Computed values

We ran r2SCAN on NbWAl10 [P312] (+3% biaxial strain in the (0001) plane, other dimensions held) and found that its strain-induced change in total energy is 24.45 meV/atom and its average in-plane stress (tensile positive) is 7.821 GPa.